First-principles data

wurtzite GaN (P63mc), Fe on Ga's site next to Li on Ga's site, charge -2, spin 5/2, about Cs symmetry, nucleus: Fe with 4 N at 1.88 to 2.02 Å, part of the defect and with the most spin by HSE06 (remark: transition-metal guests' couplings missed their lab check; the orbital term is left out, and may be large) -> ⁵⁷Fe Fermi contact coupling -14.0 MHz, anisotropic ⁵⁷Fe hyperfine coupling constant b (A∥ = a + 2b) -0.19 MHz